Within DFT-r2SCAN, CaAl2O(BO3)2 in R32, rhombohedral is found to have a formation energy of -3.06 eV/atom.
Tl2PdSe2 in Cmcm, orthorhombic was studied in r2SCAN+rVV10, where its formation energy equals -0.40 eV/atom.
Within DFT-r2SCAN, KGeSiH in P3m1, trigonal is found to have a formation energy of -0.15 eV/atom.
Within DFT-r2SCAN, NaYP2O7 in P2_1, monoclinic is found to have a formation energy of -2.87 eV/atom.
Within DFT-r2SCAN, ScF3 in Pnma, orthorhombic is found to have a formation energy of -4.22 eV/atom. Experiment gives ScF3 (hexagonal) a formation enthalpy of -1648.9 kJ/mol (298 K).
SrCaIBr3 in P2_1, monoclinic was studied in r2SCAN+rVV10, where its formation energy equals -2.23 eV/atom.
ScRh3O6 in C2/m was studied in DFT-r2SCAN, where its formation energy equals -1.55 eV/atom.
ordered Zr0.5Ti0.5Tc in Fm-3m, cubic was studied in DFT-r2SCAN, where its formation energy equals -0.43 eV/atom.